Calculated properties

PET-OMat-S (machine-learned potential) predicts that Zr5Cu2In [I4/mmm] has an elastic modulus C44 of 54.14 GPa, a Poisson's ratio (Hill) of 0.322, a polycrystalline P-wave velocity of 4.522 km s⁻¹, a polycrystalline shear wave velocity of 2.317 km s⁻¹ and a θD^el of 285.5 K.

DFT (r2SCAN) gives ZrCrSi4C6 [Pmm2] (-1% uniaxial strain along [001]) a volume per atom of 11 Å3/atom.

r2SCAN+rVV10 gives InGaAl3Sb5 [Cm] (+1.6% (001) biaxial strain) (remark: doubtful) a CBM effective mass of 0.07 m0.

SevenNet-l3i5 (machine-learned potential) predicts that La6Cu2ZnAg3 [I4mm] has an E_form of -0.2 eV/atom.

r2SCAN+D3(BJ) gives TaRe2S4Se2 [P3m1] a D_calc of 7.703 g cm⁻³, a mean distance to the closest neighbouring atom of 2.453 Å, an a of 3.335 Å, a c of 18.79 Å and an average Ta-site bond length (6 nearest neighbors) of 2.566 Å.

hybrid DFT (HSE06) gives Sr2Ag2PtO2Se2 [I4/mmm] (remark: doubtful) a calculated lowest direct bandgap of 0.545 eV.

DFT (r2SCAN) gives In5AlN4P2 [P3m1] (ε_[11-20] = +1%, uniaxial) a near-Fermi-level density of states (DOS, window half-width ≈ 0.4 eV) of 0.078 states/eV per atom, an E_strain of 0.487 meV/atom and a tension-positive uniaxial stress of 1.002 GPa.

DFT (PBEsol) predicts that Ta3Ti2W3 [Immm] (-0.8% uniaxial strain along [001]) has a calculated energy gap of 0.0 eV.

hybrid DFT (HSE06) predicts that LiHfCoGe [F-43m] has a CBM effective mass of 0.85 m0.

EAM (force field) predicts that Cu4Ag5 [I4/mmm] has an incompressibility of 118 GPa.

r2SCAN+D3(BJ) predicts that Ag2SnSbSe4 [P2/m] (-3.6% (001) biaxial strain) has a near-Fermi-level density of states (DOS, window half-width ≈ 0.2 eV) of 0.191 states/eV per atom.

DFT (PBEsol) gives AuSnSb [P3m1] a lowest q = 0 optical phonon frequency ν_opt (minus sign if imaginary) of 92.57 cm-1.

TM predicts that Fe3In2B2 [Cmmm] (alternating spin-up and spin-down (100) planes) (remark: doubtful: it includes the strain energy of another functional's geometry) has an energy difference E − E(FM start) of 26.30 meV per Fe atom.

DFT (r2SCAN) gives RuTiTaO6 [P42nm] (-0.5% (001) biaxial strain) a perpendicular strain ε⊥ along the (001) normal of 0.545 %.

DFT (r2SCAN) gives LaMnNP [P4/nmm] (+1.5% (001) biaxial strain) (remark: doubtful) a volume per atom of 15 Å3/atom.

DFT (r2SCAN) gives La3AuN3 [P4/mmm] (ε_[100] = +2.25%, uniaxial) a near-Fermi-level density of states (DOS, window half-width ≈ 0.2 eV) of 0.256 states/eV per atom, an E_strain of 4.432 meV/atom and a tension-positive uniaxial stress of 3.445 GPa.

SevenNet-l3i5 (machine-learned potential) predicts that Ba2NiO2F2 [I4/mmm] has a volume per atom of 18 Å3/atom.

mBJ gives Ga7AlN8 [Cm] (at a pressure of 6 GPa) a hole effective mass mh* harmonically averaged over directions of 0.724 m0.

AM05 gives Pd3Te8 [R-3] (ε_[0001] = +0.8%, uniaxial) a near-Fermi-level density of states (DOS, window half-width ≈ 0.4 eV) of 0.528 states/eV per atom.

PBEsol+DMFT gives Hf6RuRh [I4/mmm] a highest long-lived on-site d-electron moment in the paramagnetic (PM) phase of 0.103 μ_B, a largest equal-time local magnetic moment of any d shell of 1.468 μ_B and a quasi-particle mass in units of the bare band mass of 1.031.

hybrid DFT (HSE06) gives KLaSiSe2S2 [P21] a D_calc of 3.556 g cm⁻³, a mean distance to the closest neighbouring atom of 2.456 Å, an a of 6.760 Å, a unit-cell parameter b of 6.878 Å, a c of 9.081 Å and a conventional unit cell angle β of 108.7 deg.

r2SCAN+SOC gives Cs2CrClBr5 [I4mm] a near-Fermi-level density of states (DOS, window half-width ≈ 0.2 eV) of 0.869 states/eV per atom, a highest spin moment of any atom of 2.859 μ_B and a largest orbital moment magnitude on any atom of 0.022 μ_B.

DFT (r2SCAN) predicts that SrIr2In9 [P6/mmm] (+2.4% (11-20) biaxial strain) has a perpendicular strain ε⊥ along the (11-20) normal of -2.014 %.

DFT (PBEsol) predicts that Ir5Fe [Pm] (at a pressure of 4 GPa) has a net spin moment of 0.4 μB per atom.